{"compound": "MgAg2Cu", "system": "(100) film, about 10 Å thick ({110} on the underlying tetragonal axes), with Cd for the outermost Ag", "method": "DFT-HSE06", "calculated electronic band gap [eV]": 0.00}